{"formula": "orthorhombic SeO₂ (selenium dioxide)", "sg": "Pmc2₁, orthorhombic", "case": "substitutional F on the O site (site 1 of 3), site fraction 1/16", "xc": "PBE+D3", "remark": "doubtful: the moment doesn't fit the electron count, so bands are partly filled on this k-mesh", "net spin moment of the cell [μB]": 0.778, "largest spin moment on one atom [μB]": 0.287}
{"formula": "tetragonal In₃PAs₂", "sg": "I4̄m2, tetragonal", "case": "substitutional Pb on the In site (next to 4 As), doped with 16.7% lead and biaxially strained by -1.5% in the (001) plane", "xc": "HSE", "remark": "doubtful", "net spin moment of the cell [μB]": 0.000, "largest spin moment on one atom [μB]": 0.000}
{"formula": "monoclinic BiSb₃Se₂Te₄", "sg": "Cm, monoclinic", "case": "neutral Sb-site vacancy (site 3 of 3), supercell of 30 atoms", "xc": "PBE+D3(BJ)", "remark": "doubtful", "net spin moment of the cell [μB]": 0.000, "largest spin moment on one atom [μB]": 0.000}
{"formula": "Pb2MgSeTe2", "sg": "P3m1", "case": "In substituting for Pb (next to 6 Te), 1 in 8", "xc": "GGA-PBE", "remark": "doubtful: the moment doesn't fit the electron count, so bands are partly filled on this k-mesh", "net spin moment of the cell [μB]": 0.831, "largest spin moment on one atom [μB]": 0.187}
{"formula": "chalcopyrite AgGaS2", "sg": "I-42d", "case": "neutral Ag vacancy, 32-atom cell", "xc": "LAK", "remark": "doubtful", "net spin moment of the cell [μB]": 0.914}
{"formula": "Sb₆SSe₄Te₄", "case": "substitutional Si on the Sb site (site 3 of 4) in a sheet, 5.56% Si doping", "xc": "HSE", "net spin moment of the cell [μB]": 1, "largest spin moment on one atom [μB]": 0.153}
{"formula": "trigonal ordered W₀.₅Mo₀.₅Se₁.₅Te₀.₅", "sg": "P3m1, trigonal", "case": "neutral W-site vacancy, supercell of 24 atoms", "xc": "r2SCAN+rVV10", "remark": "doubtful: the moment doesn't fit the electron count, so bands are partly filled on this k-mesh", "net spin moment of the cell [μB]": 0.750, "largest spin moment on one atom [μB]": 0.136}
{"formula": "monoclinic GeSi₂O₆", "sg": "C2, monoclinic", "case": "substitutional Ga on the Ge site, site fraction 1/4", "xc": "LDA", "net spin moment of the cell [μB]": 0.999, "largest spin moment on one atom [μB]": 0.092}